Calculated properties

formula, symmetry, method, refractive index in the long-wavelength limit, ε∞, optical constant n at 589 nm, birefringence in the long-wavelength limit, birefringence value (Δn) at λ = 589 nm, Abbe value
monoclinic CaGa2I8, "C2/m, No. 12", r2SCAN+rVV10 shifted to the HSE06 gap, 2.00, 4.01, 2.09, 0.053, 0.059, 15